Calculated properties

Compound, Symmetry, Case, Theory, Result
Ba2ZrTiO6, No. 123, under uniaxial strain of +1% in the [110] direction, DFT-PBEsol, "energy relative to the unstrained cell 1.048 meV/atom; uniaxial stress, positive in tension 2.641 GPa"
LaC2, I4/mmm, on the lattice of YC2, DFT (r2SCAN), density of states within about 0.2 eV of the Fermi level 0.262 states/eV per atom; mean Fermi velocity 8.777 10⁵ m/s